DFT results

* Cd2SSe, sheet: GGA-PBEsol softest optical mode frequency at q = 0 (negative if unstable) 53.85 cm⁻¹
* Ca₃Mg₂Li₂P₄ (calcium magnesium lithium phosphide) (space group P3̄m1): GGA-PBEsol softest optical mode frequency at q = 0 (negative if unstable) 96.77 cm⁻¹, photon energy at which the absorption coefficient reaches 10 μm⁻¹ 2.240 eV, optical reflectivity at a wavelength of 589 nm 36.15 %, n at 589 nm 3.994, imaginary refractive index (589 nm) 0.286, n at 193 nm 1.229
* intermetallic Ag₅Sn₂ (space group P4/mmm): MACE-MPA-0 (machine-learned potential) softest optical mode frequency at q = 0 (negative if unstable) 49.82 cm⁻¹
* HgZn3S2Se2 (space group R3m): Stillinger-Weber (force field) softest optical mode frequency at q = 0 (negative if unstable) 44.63 cm⁻¹
* La₃Te₂S₂ (space group C2/m): MACE-MPA-0 (machine-learned potential) softest optical mode frequency at q = 0 (negative if unstable) 51.19 cm⁻¹
* intermetallic Cr₆CoNi (space group P6̄m2): MEAM (force field) softest optical mode frequency at q = 0 (negative if unstable) 35.30 cm⁻¹
* Ba2ZrGeO6 (space group P4/mmm): rigid-ion Morse (force field) softest optical mode frequency at q = 0 (negative if unstable) -136.3 cm⁻¹
* Ce4Pt3GeIn2 (space group Amm2): r²SCAN softest optical mode frequency at q = 0 (negative if unstable) 56.24 cm⁻¹
* intermetallic WCoNi₆ (space group P4/mmm): PET-OMat-S (machine-learned potential) softest optical mode frequency at q = 0 (negative if unstable) 134.4 cm⁻¹
* 1T-platinum(IV) selenide: LDA softest optical mode frequency at q = 0 (negative if unstable) 163.4 cm⁻¹
* VPd₅Si (vanadium palladium silicide) (space group P4/mmm): GGA-PBEsol softest optical mode frequency at q = 0 (negative if unstable) 103.5 cm⁻¹
* HfFe4Zn2Ge (space group P4/mmm): MACE-MPA-0 (machine-learned potential) softest optical mode frequency at q = 0 (negative if unstable) 53.01 cm⁻¹
* MoCo2NiSi5 (space group Cm): MACE-MPA-0 (machine-learned potential) softest optical mode frequency at q = 0 (negative if unstable) 120.9 cm⁻¹
* Au2InBi (space group P4/mmm): HSEsol softest optical mode frequency at q = 0 (negative if unstable) 21.84 cm⁻¹
* Cs₂LiNF₆ (space group Fm3̄m), pressure: 3 GPa: PET-OMat-S (machine-learned potential) softest optical mode frequency at q = 0 (negative if unstable) -330.7 cm⁻¹
* MgYRh2Si2 (space group P-3m1): HSE softest optical mode frequency at q = 0 (negative if unstable) 129.8 cm⁻¹
* As₃N₅ (space group C2/c): GGA-PBEsol softest optical mode frequency at q = 0 (negative if unstable) -196.7 cm⁻¹, average ε_∞ 5.183, direction-averaged n(0) 2.277
* Ti2NbSiGe5 (space group C2): PET-OMAD-S (machine-learned potential) softest optical mode frequency at q = 0 (negative if unstable) 96.55 cm⁻¹
* CrW₃C₂N₂ (space group P3m1): MACE-MPA-0 (machine-learned potential) softest optical mode frequency at q = 0 (negative if unstable) 59.61 cm⁻¹
* Zn₃Pb₅Se₄Te₄ (space group Cm): PET-OMat-S (machine-learned potential) softest optical mode frequency at q = 0 (negative if unstable) -29.62 cm⁻¹
* C₄H₂N₂O₄ (space group P2₁/c): SevenNet-0+D3(BJ) (machine-learned potential) (remark: doubtful: it relaxed to a cell whose proportions differ from the given one's by over 8%) softest optical mode frequency at q = 0 (negative if unstable) 52.88 cm⁻¹
* Sc₂S₂Te (space group Immm): PET-MAD-S 1.6 (machine-learned potential) softest optical mode frequency at q = 0 (negative if unstable) 46.91 cm⁻¹
* intermetallic WNb₁₀ (space group C2/m): PET-OMat-S (machine-learned potential) softest optical mode frequency at q = 0 (negative if unstable) 37.00 cm⁻¹
* 4H-germanium, +1.5% shear deformation between [0001] and [112̄0]: optB88-vdW (remark: doubtful: differences from other cells or methods may come from unequal k-meshes, smearings or other settings) softest optical mode frequency at q = 0 (negative if unstable) 45.77 cm⁻¹
* Co4PtGe4 (space group I4/mmm): MACE-MPA-0 (machine-learned potential) softest optical mode frequency at q = 0 (negative if unstable) -79.94 cm⁻¹
* Ti7Co (space group Im-3m): GGA-PBEsol softest optical mode frequency at q = 0 (negative if unstable) -164.2 cm⁻¹
* PdNi3B2 (space group Fmm2): MACE-MPA-0 (machine-learned potential) softest optical mode frequency at q = 0 (negative if unstable) -81.97 cm⁻¹
* Sr₂AuAsO₆ (space group C2/m): GGA-PBEsol softest optical mode frequency at q = 0 (negative if unstable) 117.8 cm⁻¹, average ε_∞ 5.429, direction-averaged n(0) 2.330
* intermetallic Ta₇CrAu₄ (space group I4mm): PET-OMat-S (machine-learned potential) softest optical mode frequency at q = 0 (negative if unstable) 49.85 cm⁻¹
* C₆H₁₀O₃ (space group P3₂), pressure: 6 GPa: rVV10 softest optical mode frequency at q = 0 (negative if unstable) 53.50 cm⁻¹
* LiCu₄S₄ (lithium copper sulfide) (space group P3̄m1): PET-OMat-S (machine-learned potential) softest optical mode frequency at q = 0 (negative if unstable) 23.83 cm⁻¹
* C₂N₂O₆Se₂ (space group C2/c): rVV10 softest optical mode frequency at q = 0 (negative if unstable) 36.15 cm⁻¹